Calculated properties

CoIr₃Sb₄Se₄ (space group R3) by PBEsol -> ΔHf -0.44 eV per atom
TaNb₂W₃ (space group Amm2) by MS-PBEl -> ΔHf -0.08 eV per atom
ScIn2Ga2N5 (space group Imm2) by r2SCAN -> ΔHf -0.61 eV per atom
YSc3S4 (space group Pm-3m) by HSE06 (remark: doubtful: it includes the strain energy of another functional's geometry) -> ΔHf -2.02 eV per atom